First-principles data

Calculations on the reaction Si2H6* → 2 SiH3* on Si-terminated PtSi(011) (axes b < a < c) precovered with 4.4 PF3 per nm² (1.58 nm² cell) with rev-vdW-DF2 (remark: not checked against measurements; the layer rearranges into a lower form than its reference; an adsorbed state may be short-lived; the search may have missed a lower arrangement of the layer) yield a reaction energy at infinite separation of the adsorbed species of -1.52 eV.
With r²SCAN+rVV10//rev-vdW-DF2, we obtain for the reaction MoCl4* + Si* → MoCl3* + SiCl* on Si-terminated Mo5Si3(110) (remark: this method puts whole depositions too far uphill; a bond is so stretched that an adsorbate may be little more than its pieces) a reaction energy at infinite separation of the adsorbed species of -1.28 eV.
Calculations on Al(N(CH3)2)3Cl* → Al(N(CH3)2)3* + Cl* on the Al/Ru-terminated RuAl(110) surface with RPBE//rev-vdW-DF2 (remark: this method puts whole depositions too far uphill) yield a reaction energy at infinite separation of the adsorbed species of -0.43 eV.
With RPBE//r²SCAN+rVV10, we obtain for the etch step HCl(g) → Cl (on 1 Zr) + H (on 1 O) (HCl splitting its H-Cl bond, starting over Zr and O) on monoclinic-phase ZrO2(001) hydroxylated to 7.5 bridging OH per nm² (1.07 nm² supercell) (remark: not checked against measurements) an E(product) − E(separated reactants) of -0.64 eV.
With rev-vdW-DF2, we obtain for the reaction Cu(P(CH3)3)(acac)* → Cu(CH3C(O)CHC(CH2)O)(P(CH3)3)* + H* on Al/Cu-terminated η2-CuAl(001) (axes b < c < a) (acac: acetylacetonate) (remark: this method puts whole depositions too far uphill; a bond is so stretched that an adsorbate may be little more than its pieces) a reaction energy at infinite separation of the adsorbed species of -0.70 eV.
Calculations on the reaction Al-O + NH3 → Al-NH2 + H-O of one molecule with one Al-O bond in amorphous phase of LaAlO3 (scission of one typical 1.79 Å bond, first shell of attacked Al: 4 O, of departing O: 2 Al + 1 La, O-centered angles involving this bond 93° and 126°) with r²SCAN on r²SCAN+rVV10 geometries (remark: the same calculation in r2SCAN+rVV10 missed its lab check on reaction energies; a learned potential made the glass; other bonds change too; the search is unsure in glasses with a metal; the attacked bond doesn't fully break; includes a lasting rearrangement of the glass) yield a reaction energy ΔE referenced to the isolated molecule and the bare glass, negative if favorable of 1.47 eV.
With RPBE//rev-vdW-DF2, we obtain for the reaction Rh(hfac)(CO)2* → Rh(hfac)(CO)* + CO* on Rh(100) (hfac: hexafluoroacetylacetonate) (remark: this method puts whole depositions too far uphill) a reaction energy at infinite separation of the adsorbed species of -0.20 eV.
With optB88-vdW//rev-vdW-DF2, we obtain for the reaction Ni(iPr-amd)* → Ni(CH3CH(CH3)NC(CH3)NC(CH3)CH3)* + H* on Al-terminated Ni2Al3(10-11) (iPr-amd: N,N'-diisopropylacetamidinate) (remark: this method puts whole depositions too far uphill) a reaction energy at infinite separation of the adsorbed species of -0.22 eV.
With RPBE//rev-vdW-DF2, we obtain for the reaction cyclo[CCCH2CHCHCHCHCH]* → cyclo[CCCH2CCHCHCHCH]* + H* on Al/Cu-terminated θ-CuAl2(101) (remark: not checked against measurements) a reaction energy at infinite separation of the adsorbed species of 0.87 eV.
Calculations on CH3OH* → CH2OH* + H* on Ru(0001) precovered with 2.0 CH2CHCHCH2/nm² (1.02 nm² surface supercell) with RPBE//rev-vdW-DF2 (remark: not checked against measurements) yield a reaction energy at infinite separation of the adsorbed species of 0.06 eV.
With r²SCAN+rVV10, we obtain for the reaction Si-O + H2 → Si-H + H-O of one molecule with one Si-O bond in low-density amorphous SiO2 network (lowest value found among bonds of this type) (remark: this method missed its lab check on reaction energies; the glass is a bond-switching model) a reaction energy ΔE referenced to the isolated molecule and the bare glass, negative if favorable of 0.42 eV.
With r²SCAN+rVV10//rev-vdW-DF2, we obtain for the reaction HfCp2Cl* → HfCpCl* + (Cp)* on Hf/N-terminated HfN(100) (remark: this method puts whole depositions too far uphill) a reaction energy at infinite separation of the adsorbed species of -0.43 eV.
Calculations on CH3OH* dissociation to CH2OH* and H* on the Ir(111) surface with 1.9 preadsorbed EtCp ligands per nm² (1.61 nm² surface supercell) with r²SCAN+rVV10//rev-vdW-DF2 (remark: not checked against measurements) yield a reaction energy at infinite separation of the adsorbed species of -0.12 eV.
Calculations on the reaction Ti(CH3)Cl3* + AlCl3* → Ti(CH3)Cl2* + AlCl4* on Al-terminated Al3Ti(110) with RPBE//rev-vdW-DF2 (remark: this method puts whole depositions too far uphill) yield a reaction energy at infinite separation of the adsorbed species of 0.72 eV.
Calculations on the reaction Hf(CH3O)(MeCp)(CH3)* → Hf(CH3O)(MeCp)* + CH3* on Si-terminated HfSi(210) (axes b < c < a) with r²SCAN+rVV10//rev-vdW-DF2 (remark: this method puts whole depositions too far uphill) yield a reaction energy at infinite separation of the adsorbed species of 0.62 eV.
Calculations on decomposition of adsorbed SiHN(CH3)2 to adsorbed N(CH3)2 and adsorbed SiH on Si/Ti-terminated Ti5Si3(0001) with RPBE//rev-vdW-DF2 (remark: not checked against measurements; the program warned about an electronic state) yield a reaction energy at infinite separation of the adsorbed species of 0.27 eV.
Calculations on the reaction N-SiH(NMe2)2* + NH2 → N-SiH(NH2)(NMe2)* + NMe2 (ligand's substitution by a radical; following N-H* + SiH(NMe2)3 → N-SiH(NMe2)2* + HNMe2; the grafted Si is bonded to one NH of the surface) on beta-Si3N4 (0001) surface, 6.0 NH2/nm² + 6.0 NH/nm² (surface cell area 1.50 nm²) with HSE06-D3(BJ)//r²SCAN+rVV10 (remark: not checked against measurements) yield an E(separated products) − E(separated reactants) of -0.57 eV, a reaction energy excluding product desorption (separated reactants to adsorbed products) of -0.98 eV and an energy required to desorb the gaseous product of 0.41 eV.
With rev-vdW-DF2, we obtain for the reaction CH3CHOH* → CH3COH* + H* on Pt(111) (remark: not checked against measurements) a reaction energy at infinite separation of the adsorbed species of -0.41 eV.
Calculations on the etch step *Hf + *OH + HF(g) + NH3(g) → *Hf-F + H2O(g) + NH3(g) (HF turning OH into H2O, with NH3 as the proton's relay) on hydroxylated monoclinic HfO2(001), with 7.6 bridging OH per nm² (1.06 nm² cell) with r²SCAN+rVV10 (remark: not checked against measurements; the product is barely a minimum) yield an E(adsorbed products) − E(separated reactants) of -1.68 eV.
Calculations on the reaction C=C + HBr → C(Br)-CH of one molecule with one C=C bond in hydrogenated amorphous carbon (a-C:H, 36 at.% H, C96H54 cell) (at one 1.37 Å bond picked for a low product, with the attacked C bonded to 1 H and 2 C, and the double bond's other C to 3 C at angles of 108° and 127° to the bond) with r²SCAN+rVV10 (remark: this method missed its lab check on reaction energies; the glass is a bond-switching model) yield a reaction energy ΔE referenced to the isolated molecule and the bare glass, negative if favorable of -1.81 eV.
With rev-vdW-DF2, we obtain for SiClF3(a) → SiF3(a) + Cl(a) on CoSi2(110)-Co/Si (remark: not checked against measurements) a reaction energy at infinite separation of the adsorbed species of -0.79 eV.
Calculations on the reaction In(CH3)2* → InCH3* + CH3* (decomposition of an adsorbed fragment; the group's CH3 moves to a surface In atom that is bonded to its site, and its In atom bonds to a surface In atom that is bonded to its site) at two bonded surface atoms (In-CH3 and P-In(CH3)2) on otherwise clean (110)-oriented InP surface (surface cell area 1.47 nm²) with r²SCAN+rVV10 (remark: not checked against measurements; the surface rearranged as it relaxed) yield an E_rxn of 0.04 eV.
Calculations on the reaction Al-O + NH3 → Al-NH2 + H-O of one molecule with one Al-O bond in amorphous Al3O3N (at one 1.77 Å bond picked as typical, with the attacked Al bonded to 3 O and 1 N, and the leaving O to 3 Al at angles of 112° and 114° to the bond) with rev-vdW-DF2 on r²SCAN+rVV10 geometries (remark: the same calculation in r2SCAN+rVV10 missed its lab check on reaction energies; a learned potential made the glass; other bonds change too; the search is unsure in glasses with a metal; the attacked bond doesn't fully break) yield a reaction energy ΔE referenced to the isolated molecule and the bare glass, negative if favorable of 2.32 eV.
With r²SCAN+rVV10, we obtain for the reaction O-H* + O-Ga(NMe2)2* → (O)2Ga(NMe2)* + HNMe2 (later ligand exchange; following O-H* + Ga(NMe2)3 → O-Ga(NMe2)2* + HNMe2; the grafted Ga is bonded to one O and one OH of the surface) on hydroxylated β-Ga2O3(010), with 5.8 terminal OH and 5.8 bridging OH per nm² (1.37 nm² cell) (remark: not checked against measurements; other bonds change too) a reaction energy with products at infinite separation of 1.01 eV, an E_rxn, adsorbed final state, no desorption of 0.16 eV and an energy required to desorb the gaseous product of 0.85 eV.